Ba4Al3TiO4(PO4)4F4 (P-1) by DFT-HSE06 -> highest O on-site moment magnitude within atom-centered spheres 0.74 μ_B, highest Ti on-site moment magnitude within atom-centered spheres 0.12 μ_B
AgRuO3 (No. 47) by DFT-HSE06 -> highest Ru on-site moment magnitude within atom-centered spheres 1.35 μ_B, highest O on-site moment magnitude within atom-centered spheres 0.18 μ_B, highest Ag on-site moment magnitude within atom-centered spheres 0.18 μ_B
Na2NiSi4O10 (P-1) by DFT-HSE06 -> highest Ni on-site moment magnitude within atom-centered spheres 1.72 μ_B
KBiCuBr6 (C2) by DFT-HSE06 -> highest Cu on-site moment magnitude within atom-centered spheres 0.59 μ_B
FeIn2TeO8 (Cmmm) by DFT-HSE06 -> highest Fe on-site moment magnitude within atom-centered spheres 3.33 μ_B
Sr2Cu2TeO6Br2 (P21/c) by DFT-HSE06 -> highest Cu on-site moment magnitude within atom-centered spheres 0.73 μ_B
Li3Mn3Ti2O10 (No. 2) by DFT-HSE06 -> highest Mn on-site moment magnitude within atom-centered spheres 3.35 μ_B
InAl4Se7 (No. 31) by DFT-HSE06 -> highest In on-site moment magnitude within atom-centered spheres 0.23 μ_B
Li2Cu5Si4O14 (P-1) by DFT-HSE06 -> highest Cu on-site moment magnitude within atom-centered spheres 0.77 μ_B
AgMg2GeSe4 (I-42m) by DFT-HSE06 -> highest Ge on-site moment magnitude within atom-centered spheres 0.15 μ_B, highest Se on-site moment magnitude within atom-centered spheres 0.11 μ_B
Ce5Nd3N8 (No. 166) by DFT-HSE06 (remark: 4f moments left out) -> highest Ce on-site moment magnitude within atom-centered spheres 0.88 μ_B
K2CaCoF6 (No. 10) by DFT-HSE06 -> highest Co on-site moment magnitude within atom-centered spheres 2.64 μ_B
AgMgF6 (No. 163) by DFT-HSE06 -> highest Ag on-site moment magnitude within atom-centered spheres 0.40 μ_B, highest F on-site moment magnitude within atom-centered spheres 0.22 μ_B
SrMn3O(PO4)3 (No. 11) by DFT-HSE06 -> highest Mn on-site moment magnitude within atom-centered spheres 3.38 μ_B
RaMnO2Br (No. 63) by DFT-HSE06 -> highest Mn on-site moment magnitude within atom-centered spheres 3.23 μ_B
Na3Tl3MnBr8 (No. 166) by DFT-HSE06 -> highest Mn on-site moment magnitude within atom-centered spheres 4.59 μ_B
TlHgCrF6 (P312) by DFT-HSE06 -> highest Cr on-site moment magnitude within atom-centered spheres 2.44 μ_B
Ra2Cd(PO4)(P2O7) (No. 44) by DFT-HSE06 -> highest O on-site moment magnitude within atom-centered spheres 0.36 μ_B
Rb2PaMoO6 (No. 139) by DFT-HSE06 -> highest Mo on-site moment magnitude within atom-centered spheres 0.49 μ_B
CeGa3(BO3)4 (R32) by DFT-HSE06 -> highest Ce on-site moment magnitude within atom-centered spheres 0.94 μ_B
ZnFeSnF6 (No. 5) by DFT-HSE06 -> highest Fe on-site moment magnitude within atom-centered spheres 3.43 μ_B
TlAg2NiF8 (No. 10) by DFT-HSE06 -> highest Ni on-site moment magnitude within atom-centered spheres 1.74 μ_B, highest Ag on-site moment magnitude within atom-centered spheres 0.34 μ_B
RbFe(SeO4)2 (No. 150) by DFT-HSE06 -> highest Fe on-site moment magnitude within atom-centered spheres 4.11 μ_B
Ca2Cr2O7 (No. 12) by DFT-HSE06 -> highest Cr on-site moment magnitude within atom-centered spheres 0.78 μ_B